formula  space group  theory  remark  result
B3 Sc1 Ta1  #63  r²SCAN  -  reflectivity for light of wavelength 450 nm 46 %; reflectivity for light of wavelength 550 nm 44 %; reflectivity for light of wavelength 633 nm 44 %; reflectivity for light of wavelength 650 nm 43 %
Ca2 Sr1  #139  r²SCAN  -  atomic volume 47.4 Å3/atom
Ba1 In6 Rh1  #123  r²SCAN  -  5p-projected electron count per Ba site in the occupied bands 5.9; EF-referenced center of mass of the occupied Ba 5p partial DOS -13.96 eV; 4d-projected electron count per Rh site in the occupied bands 8.5; EF-referenced center of mass of the occupied Rh 4d partial DOS -2.02 eV; 5s-projected electron count per In site in the occupied bands 1.1; EF-referenced center of mass of the occupied In 5s partial DOS -5.73 eV
Cl4 Cs1 Pd1 Rb1  #47  r2SCAN+rVV10  -  valence-band separation Ev1 − Ev2 0.00 eV
Fe1 Pd5 Pt2  #55  r²SCAN  -  magnetisation μ0M 0.57 T; spin polarization ratio at the Fermi level -32 %
D022 VAl3  -  r²SCAN  -  abs. cross section per particle volume (small sphere in water, 400–700 nm) 7.5 μm²/μm³; abs. cross section per particle volume (small sphere in water, 700–1350 nm) 2.1 μm²/μm³
CrTiTe4  P2/m  r2SCAN+rVV10  -  net magnetic moment μ 0.00 μB/atom
Mg2 Ni1 Pd1  #123  r²SCAN  -  Ni quadrupolar coupling magnitude 3.60 MHz; maximum nickel nuclear quadrupole resonance (NQR) frequency 1.80 MHz; Vzz(Pd) 3.51 ×10²¹ V/m²; Pd-site field-gradient asymmetry parameter 0.00; Pd quadrupolar coupling magnitude 56.0 MHz; maximum palladium nuclear quadrupole resonance (NQR) frequency 16.8 MHz
Ba1 Fe1 P2 Ru1  #119  r²SCAN  metallic, and in good metals electrons carry most of the heat  ratio of bulk modulus to shear modulus 1.85; longitudinal acoustic velocity 4.78 km/s; transverse speed of sound 2.68 km/s; mean sound velocity vm 2.98 km/s; Debye characteristic temperature 330 K; theoretical minimum κL 0.78 W m⁻¹ K⁻¹
Br1 Hg2 I1 S1  #12  r2SCAN+rVV10  -  ΔEf -0.34 eV atom⁻¹
F1 Fe1 O3 Se1  #14  r2SCAN+U  -  3d-projected electron count per Fe site in the occupied bands 5.6; occupied Fe 3d band center relative to the valence band maximum -5.68 eV; 4p-projected electron count per Se site in the occupied bands 2.0; occupied Se 4p band center relative to the valence band maximum -4.62 eV; 2p-projected electron count per O site in the occupied bands 5.0; occupied O 2p band center relative to the valence band maximum -2.65 eV
Al1 B1 S4 Zn1  #82  r²SCAN  -  n-type DOS effective mass 0.52 m_e; effective DOS Nc (T = 300 K) 9.4e+18 cm^-3; energy offset of the second conduction band from the first 0.30 eV; effective mass (holes) 1.5 m_e; hole DOS effective mass 3.8 m_e; effective density of states at the valence band edge at 300 K 1.9e+20 cm^-3